Computed values

Formula	Space group	Method	Resistivity at 300 K [μΩ cm]
Sc6TeSe2	P21/c	r2SCAN	198.4